Simulation summary

Within r²SCAN, orthorhombic TbPtGe2 (terbium platinum germanide) in #71 is found to have a mean interband ε2 from 800 to 2500 nm of 22.

monoclinic MgRh6B5 (magnesium rhodium boride) in #12 was studied in r²SCAN, where its mean interband ε2 from 800 to 2500 nm equals 25.

Within r²SCAN, rhombohedral ScAu3Al7 intermetallic in #167 is found to have a mean interband ε2 from 800 to 2500 nm of 27.

DyAgSn in P63mc was studied in r²SCAN, where its mean interband ε2 from 800 to 2500 nm equals 12.

orthorhombic NbRhP2 (niobium rhodium phosphide) in #62 was studied in r²SCAN, where its mean interband ε2 from 800 to 2500 nm equals 32.

Within r²SCAN, Hf2NbGe in P4/mmm is found to have a mean interband ε2 from 800 to 2500 nm of 34.

Zr3NiPtAuZn3 in P-6 was studied in r²SCAN, where its mean interband ε2 from 800 to 2500 nm equals 31.

orthorhombic Sr2IrB10 (strontium iridium boride) in #55 was studied in r²SCAN, where its mean interband ε2 from 800 to 2500 nm equals 8.5.